Calculated properties

Cr at the (11-22)[1-100] symmetric tilt grain boundary in hcp Ru, substituting on the most compressed Ru site, one solute atom per 0.95 nm² | r²SCAN (remark: this method missed its lab check) | dopant or impurity segregation energy, bulk Ru substitutional site as zero (negative if trapped) -0.05 eV